We ran r2SCAN on Ba8Pt3Au2 (space group C2/m) and found that its Fermi-level DOS including spin-orbit effects is 0.51 per eV per atom. When SrAu4Al (space group Cmcm) is calculated with r2SCAN, the Fermi-level DOS including spin-orbit effects is 0.31 per eV per atom.